Calculations on Mg1 Ru5 Zr4 (P4/mmm) with r2SCAN yield a bare plasma frequency ωpl of 4.82 eV, an RMS Fermi velocity of 6.42 ×10⁵ m/s, a ρλ of 14.7 ×10⁻¹⁶ Ω m², a minimum plasma energy ħω_p of 4.45 eV, a plasma frequency along the direction where it is highest of 4.99 eV and a ρ0λ along the best axis of 13.8 ×10⁻¹⁶ Ω m².
Calculations on Te4 V1 (P4/mcc) with r2SCAN+rVV10 shifted to the HSE06 gap yield a calculated optical absorption onset relative to Eg of 0.40 eV, an optical absorption edge at 10 μm⁻¹ (direct transitions only) of 0.65 eV, an α at 589 nm (direct transitions only) of 59 per μm and an ideal PCE at 0.5 μm absorber thickness (direct transitions only) of 2.3 %.
Calculations on Rb2CuRhF6 (Fm-3m) with r2SCAN with spin–orbit coupling yield a SOC-induced valence-band spin splitting of 0.00 meV, a valence-band spin-splitting coefficient α of 0.00 eV Å, a SOC-induced conduction-band spin splitting of 0.00 meV and a conduction-band spin-splitting coefficient α of 0.00 eV Å.
With r2SCAN, we obtain for La1 Mg1 Ni1 Sn2 (P4/nmm) a Vzz(La) of 6.71 ×10²¹ V/m², a η of the EFG at La of 0.00, a La quadrupolar coupling constant CQ (absolute value) of 33.4 MHz, a highest zero-field quadrupole resonance frequency of the La nuclei of 7.16 MHz, a Vzz(Mg) of -0.60 ×10²¹ V/m² and a η of the EFG at Mg of 0.00.
Calculations on Rh2ZnGa2 (P4/mbm) with r2SCAN yield an Im ε_inter at ħω = 3 eV of 8.8 and an Im ε_inter at ħω = 5 eV of 9.4.
With r2SCAN+rVV10 shifted to the HSE06 gap, we obtain for Rb2 S4 Ti1 Zn1 (Fddd) an optical absorption edge at 1 μm⁻¹ (direct transitions only) of 3.68 eV, a calculated optical absorption onset relative to Eg of 0.22 eV, an optical absorption edge at 10 μm⁻¹ (direct transitions only) of 3.93 eV, an α at 589 nm (direct transitions only) of 0.00 per μm and an ideal PCE at 0.5 μm absorber thickness (direct transitions only) of 0.8 %.
With r2SCAN+U+rVV10, we obtain for Cl6 K1 Mg1 Ti1 (C2/c) a distance to the convex hull of 3 meV per atom and a mass per unit volume of 2.25 g/cm^3.
Calculations on Ga1 Ir1 Sr2 (R3m) with r2SCAN+rVV10 yield an absorptive part ε2 of the interband dielectric function averaged from 800 to 2500 nm of 25.
With r2SCAN, we obtain for Ir1 Rh5 S8 (F-43m) a CIE L* of 75, a CIELAB red-green coordinate a* of -1, a CIELAB yellow-blue coordinate b* of 2 and a C* value in CIELAB color space of 2.
With r2SCAN, we obtain for Ni4Sn3Sb9 (Cm) a calculated band gap of 0.00 eV.
With r2SCAN, we obtain for Al1 Ni1 Ru1 Y2 (Imm2) a CIE L* of 78, a CIELAB red-green coordinate a* of -1, a CIELAB yellow-blue coordinate b* of -2 and a C* value in CIELAB color space of 2.
With r2SCAN, we obtain for Sc1 Ti1 Zn6 (P-6m2) an avg. Bader vol. (Sc) of 11.0 Å³, an avg. Bader vol. (Ti) of 11.6 Å³ and an avg. Bader vol. (Zn) of 16.5 Å³.
Calculations on Br1 Cl5 I1 (C2) with r2SCAN+rVV10 yield a Vzz(Br) of 127 ×10²¹ V/m², a η of the EFG at Br of 0.06, a Br quadrupolar coupling constant CQ (absolute value) of 947 MHz and a highest zero-field quadrupole resonance frequency of the Br nuclei of 474 MHz.
With r2SCAN+rVV10, we obtain for C14H14MnN10 (P-1) a ΔEf of 0.06 eV atom⁻¹.
Calculations on Ga5 Ge1 Sr2 (Cmcm) with r2SCAN yield a Sr 4d partial density of states at the Fermi level per eV per Sr atom of 0.28, a Ga 4s partial density of states at the Fermi level per eV per Ga atom of 0.047, a Ga 4p partial density of states at the Fermi level per eV per Ga atom of 0.21, a Ge 4s partial density of states at the Fermi level per eV per Ge atom of 0.043 and a Ge 4p partial density of states at the Fermi level per eV per Ge atom of 0.26.
With r2SCAN+rVV10 shifted to the HSE06 gap, we obtain for C24H12Cl4O8S8 (C2/m) a n(589 nm) nearly ⊥ bc of 1.40, a n (λ = 589 nm, E at 9° to c) of 2.07 and a refractive index n along [010] at λ = 589 nm of 3.29.
Calculations on Ag8 Ca1 Te6 (R-3) with r2SCAN+rVV10 yield a D(EF) of 0.50 per eV per atom.
Calculations on Mn1 Pt1 Ru1 Zn1 (F-43m) with r2SCAN yield an average volume per atom of 13.8 A^3/atom.
With r2SCAN, we obtain for As4 Ba2 Pd3 Sc1 (P-4m2) an average net Bader charge per Ba atom of 1.30 e, an average net Bader charge per Sc atom of 1.58 e, an average net Bader charge per Pd atom of -0.43 e and an average net Bader charge per As atom of -0.72 e.
With r2SCAN, we obtain for F2 K1 N1 O1 (Pnma) an average electron effective mass of 7.60 m₀.
With r2SCAN, we obtain for MgPd6Cu (P4/mmm) a reflectivity at 450 nm of 61 %, a reflectivity at 550 nm of 63 %, a reflectivity at 633 nm of 66 % and a reflectivity at 650 nm of 67 %.
Calculations on C14 Laves phase Mg2Cu3Si with r2SCAN yield an absorptive part ε2 of the interband dielectric function averaged from 800 to 2500 nm of 21.
Calculations on Cu1 Mg1 Rh2 (C2/m) with r2SCAN yield a ΔEf of -0.16 eV atom⁻¹.
Calculations on Ba1 Cr1 S3 (P6_3/mmc) with r2SCAN yield a magnetic moment of 0.00 Bohr magnetons per atom.
With HSE06, we obtain for Na2CrO4·4H2O (P2_1/c) a calculated band gap of 4.73 eV.
With r2SCAN, we obtain for Ga2 Nb1 Rh3 (P4/mmm) a stiffness matrix element C11 of 374 GPa, a stiffness matrix element C12 of 133 GPa, a stiffness matrix element C13 of 169 GPa, a stiffness matrix element C33 of 346 GPa, a stiffness matrix element C44 of 116 GPa and a stiffness matrix element C66 of 84.3 GPa.
Calculations on Ir3 Sc1 Zr2 (P4/mmm) with r2SCAN yield a worst-axis resistivity scaling figure of merit ρ0 × λ of 20.8 ×10⁻¹⁶ Ω m².
Calculations on Ag2 In1 O4 Sc1 (P-3m1) with GW (G0W0 from r2SCAN) yield a calculated band gap of 2.32 eV.
With r2SCAN, we obtain for Eu2 N8 Si5 (Pmn2_1) a ΔEf of -1.38 eV atom⁻¹.
With r2SCAN, we obtain for ScFe2Ga (Pmma) a D(EF) of 0.57 per eV per atom.
With r2SCAN, we obtain for Fe3 Mo1 Zr2 (R-3m) a D(EF) of 0.76 per eV per atom.
Calculations on Sc3RhIn3Sn2 (P-62m) with r2SCAN yield a bare Drude plasma energy of 2.88 eV, a lowest bare plasma energy over all polarisations of 2.82 eV, a first (lowest) plasmon energy of 13.53 eV, an αs (opaque sample) of 49 %, a luminous transmittance T_lum for a 10 nm thin film of 20 % and a spectral extent of optical hyperbolicity of 0.00 eV.